Simulation summary

Pu2O2Te (P-3m1) / MACE-MPA-0 (machine-learned potential) / heat of formation: -2.67 eV atom⁻¹
InScBrI3 (P1) / r2SCAN+rVV10 / heat of formation: -1.36 eV atom⁻¹
Ir3Fe3Ni (Cmcm) / MACE-MPA-0 (machine-learned potential) / heat of formation: 0.01 eV atom⁻¹
S₃SeTe₄Ti₄ (No. 156) / r2SCAN+rVV10 / heat of formation: -0.98 eV atom⁻¹
NpGa2 (Fd-3m) / PBEsol / heat of formation: -0.06 eV atom⁻¹
NbS₆W₂ (No. 187) / rVV10 / heat of formation: -0.97 eV atom⁻¹
Ag₃Co₅ (No. 25) / MACE-MPA-0 (machine-learned potential) / heat of formation: 0.39 eV atom⁻¹
Ru₃Si₃WZr₂ (No. 38) / LDA (remark: doubtful: it includes the strain energy of another functional's geometry) / heat of formation: -0.75 eV atom⁻¹
Cr₈Hf₂NbTa (No. 115) / r2SCAN / heat of formation: 0.08 eV atom⁻¹
KN₂V (No. 227) / RPA@r2SCAN / heat of formation: -0.62 eV atom⁻¹
W2N3I3 (Pm) / r2SCAN-L (remark: doubtful: it includes the strain energy of another functional's geometry) / heat of formation: -0.16 eV atom⁻¹
Sc4CGa2 (I4/mmm) / mBEEF / heat of formation: -0.58 eV atom⁻¹
AgCsNa₂O₂ (No. 139) / HSE06 (remark: doubtful: it includes the strain energy of another functional's geometry) / heat of formation: -0.94 eV atom⁻¹
InNbZn₂ (No. 123) / MS-B86bl / heat of formation: -0.12 eV atom⁻¹
Co₃FeNi₄ (No. 71) / PBEsol / heat of formation: -0.01 eV atom⁻¹
Cd2Hg3ZnS6 (P3m1) / WC (remark: doubtful: it includes the strain energy of another functional's geometry) / heat of formation: -0.40 eV atom⁻¹
In₅IrYb (No. 123) / MACE-MPA-0 (machine-learned potential) / heat of formation: -0.34 eV atom⁻¹
Cl₂FLa (No. 194) / SevenNet-l3i5+D3(BJ) (machine-learned potential) / heat of formation: -3.12 eV atom⁻¹
FNaO₂Se (No. 11) / LDA (remark: doubtful: it includes the strain energy of another functional's geometry) / heat of formation: -1.48 eV atom⁻¹
LiNOV (No. 59) / PBEsol / heat of formation: -1.77 eV atom⁻¹
HfN₆Zr₅ (No. 189) / TM / heat of formation: -1.54 eV atom⁻¹
NbTa₂Te₄ (No. 6) / r2SCAN / heat of formation: -0.42 eV atom⁻¹
CdCo₂MgO₄ (No. 65) / r2SCAN / heat of formation: -1.52 eV atom⁻¹
CdO₆Pb₂Se (No. 225) / BEEF-vdW / heat of formation: -0.88 eV atom⁻¹